Simulation summary

1. gas-phase dissociative ionization e⁻ + ZrCl4(NMe3) → ZrCl4 + NMe3⁺ + 2 e⁻: B2GP-PLYP-D3(BJ)//ωB97X-D3(BJ) (remark: not checked against measurements) thermodynamic threshold (T = 0 K) 8.84 eV